Simulation summary

According to PBEsol on r2SCAN geometries, Re on Ti's site in amorphous Ti35Al15N50 (mean over sites) (remark: not checked against measurements; a learned potential made the glass; some hops don't start from their lowest state; sites were chosen for an easy hop of the host's atom) has a barrier to hop into a neighbouring Ti vacancy of 0.75 eV.

According to RPBE on r2SCAN geometries, La at an Ti site in a-TiSi (average over sites) (remark: not checked against measurements; a learned potential made the glass; only 2 sites gave a value; sites were chosen for an easy hop of the host's atom) has a barrier to hop into a neighbouring Ti vacancy of 0.52 eV.

According to RPBE on r2SCAN geometries, Be at an Ti site in a-TiB₂ (average over sites) (remark: not checked against measurements; a learned potential made the glass; some hops end in hardly any well; sites were chosen for an easy hop of the host's atom) has a barrier to hop into a neighbouring Ti vacancy of 0.46 eV.